Computed values

GaNb3N6 (Pnma) by r2SCAN meta-GGA => calculated VBM–CBM gap 1.4 eV
TiAlAs2 (Pmn21) by r²SCAN+rVV10 => calculated VBM–CBM gap 0.0 eV